Crystal, Case, Functional, Remark, "Core-level N 1s binding energy (from the vacuum level of the adsorbate-free surface, calibrated to one measured line) [eV]", Core-level N 1s binding-energy shift (relative to the substrate's own line) [eV]
pristine (0001) facet of β-phase Si3N4, "surface N atom (bonded to 2 Si, and to W of the adsorbate; 0.2 Å below the adsorbate-free surface's top heavy atom; one of 3 alike) beside intact adsorbed W(NtBu)2(NMe2)2, surface concentration Γ = 0.67 nm⁻²", PBEsol ΔSCF on r²SCAN+rVV10 geometries, "its lab check passed, but had no case like this; the surface is metastable, as it has a lower form; partly dissociated, with a bond stretched by over 18%", 402.07, -0.74